V2In2O7 [I41md, No. 109] by r2SCAN+U → frequency of the lowest Γ-point optical mode -56 cm⁻¹
Li2CrCO7P [P21, No. 4] by r2SCAN+U → frequency of the lowest Γ-point optical mode 90 cm⁻¹